monoclinic CuCdBS3 [Cc] by r2SCAN+rVV10 -> average volume per atom 17 Å³/atom
hexagonal LuCoGe [P-62m] by r²SCAN -> average volume per atom 17 Å³/atom
rhombohedral Na7LuSeS [R-3m] by r²SCAN -> average volume per atom 33 Å³/atom
orthorhombic Cu2HgSiTe4 [Pmn21] by r²SCAN -> average volume per atom 28 Å³/atom